Simulation summary

* LaAlN2 (space group I-42d): r2SCAN+rVV10 formation energy from the elements -1.5 eV/atom
* orthorhombic CeNiSn (space group Pnma): r2SCAN formation energy from the elements -0.6 eV/atom